Calculated properties

We ran r2SCAN meta-GGA on an O atom (bonded to 3 In; 3.42 Å from the defect) at an O vacancy (charge +2; the missing O was bonded to 1 In, 1 Ga and 1 Zn; nearest metals In at 2.5 Å, Zn at 2.7 Å, Ga at 2.8 Å, Zn at 3.0 Å and In at 3.1 Å) in InGaZnO4 (amorphous, low density, 5.24 g/cm³) (remark: not checked against measurements; a learned potential made the glass; without the cell's charged background, about 0.2 eV higher per unit of positive charge; with the core hole its sign may differ) and found that its O 1s XPS binding energy shift (initial-state approximation) referenced to the mean of all O sites in the defect-free film is -0.29 eV and its initial-state oxygen 1s core-electron binding energy minus that of the same atom without the defect is -0.10 eV.